First-principles data

When Ru [Fm-3m] (in hydrostatic tension) is calculated with DFT (r2SCAN) (remark: not checked against measurements; run without spin, though a magnetic state lies lower at the highest stress; in r2SCAN an instability sets in before the peak), the ideal hydrostatic tensile strength (first maximum of the true stress) is 48.8 GPa, the average linear strain (engineering) at peak stress is 14 % and the ideal strength normalized by the triaxial modulus 3B is 0.049.